DFT results

At the PET-OMat-S (machine-learned potential) level, the (001) surface plane of SrSi<sub>2</sub> (P4<sub>3</sub>32, #212) (6.5 Å thick layer) shows a surface formation energy of 0.72 J/m^2.
At the PET-OMAD-S (machine-learned potential) level, the (11-20) surface plane of Al<sub>4</sub>P<sub>3</sub>Sb (R3m, #160) (8.0 Å thick layer) shows a surface formation energy of 0.78 J/m^2.
According to PET-OMat-S+D3(BJ) (machine-learned potential), the (110) surface plane of TiO<sub>2</sub>(B) (7.1 Å thick layer) has a surface formation energy of 0.82 J/m^2. In the lab, TiO2 (rutile, P42/mnm) shows a mean surface energy of 2.2 J/m² (anhydrous surface).
According to DFT (PBEsol), the (010) surface plane of TaVO<sub>5</sub> (P2<sub>1</sub>/m, #11) (9.3 Å thick layer) has a surface formation energy of 0.73 J/m^2.